DFT results

1. Pt$_4$RhFe$_5$ (Pmmm, orthorhombic): r²SCAN + SOC magnetic anisotropy constant 0.25 MJ/m³, magnetic anisotropy energy 0.044 meV per magnetic atom
2. ZnFe$_2$Ti$_2$ (Immm, orthorhombic): r²SCAN + SOC magnetic anisotropy constant 0.089 MJ/m³, magnetic anisotropy energy 0.020 meV per magnetic atom, magnetic anisotropy field 0.92 T, magnetic hardness parameter 1.37
3. iron distannide (C2/m, monoclinic): r²SCAN + SOC magnetic anisotropy constant 0.64 MJ/m³, magnetic anisotropy energy 0.26 meV per magnetic atom, magnetic anisotropy field 3.8 T, magnetic hardness parameter 2.11, bound on the energy product 36 kJ/m³
4. Ni9CuSb2 (P4/mmm): r²SCAN + SOC magnetic anisotropy constant -0.30 MJ/m³, magnetic anisotropy energy -0.27 meV per magnetic atom
5. C$_{12}$H$_{12}$Br$_6$N$_6$Re (P-1, triclinic): r²SCAN + SOC magnetic anisotropy constant 0.21 MJ/m³, magnetic anisotropy energy 0.63 meV per magnetic atom
6. GaAuNi$_4$ (C2/m, monoclinic): r²SCAN + SOC magnetic anisotropy constant 0.043 MJ/m³, magnetic anisotropy energy 0.0049 meV per magnetic atom
7. FeVZr (Amm2, orthorhombic): r²SCAN + SOC magnetic anisotropy constant 0.65 MJ/m³, magnetic anisotropy energy 0.13 meV per magnetic atom
8. Fe(NO$_3$)$_3$·5H$_2$O (P-1, triclinic): r²SCAN + SOC magnetic anisotropy constant 0.023 MJ/m³, magnetic anisotropy energy 0.036 meV per magnetic atom